Simulation summary

| compound | case | functional | remark | l = 0 component of the spin population in the atom's PAW augmentation sphere [electrons] | α minus β p-electron population in the atom's PAW sphere [electrons] | d-orbital spin population in the atom's PAW sphere [electrons] |
|---|---|---|---|---|---|---|
| In-Ga-Zn oxide (amorphous, 5:1:6 metal atomic ratio) | In atom (neighbours O at 2.09, 2.14, 2.19, 2.22, 2.23 and 2.25 Å; nearest metal Zn at 3.00 Å; 5.55 Å from the defect) at an O vacancy (charge +1; the missing O was bonded to 2 In and 2 Zn; nearest metals Zn at 2.0 Å, In at 2.0 Å, In at 2.1 Å, Zn at 2.2 Å and Zn at 3.1 Å) | r²SCAN | a learned potential made the glass; it may ionize in a larger cell; this form is never the stable one in HSE06 | 0.002 | 0.001 | 0.000 |
| In-Ga-Zn oxide (amorphous, 3:2:1 metal atomic ratio) | In atom (neighbours O at 2.13, 2.16, 2.20, 2.21, 2.23 and 2.36 Å; nearest metal Ga at 3.16 Å; 2.63 Å from the defect) at interstitial H (charge 0; as H on metal; nearest metals Ga at 1.9 Å, In at 2.4 Å, In at 2.5 Å, In at 2.6 Å and Ga at 2.9 Å) | LAK on r²SCAN geometries | a learned potential made the glass; this form is never the stable one in HSE06 | -0.002 | -0.003 | -0.001 |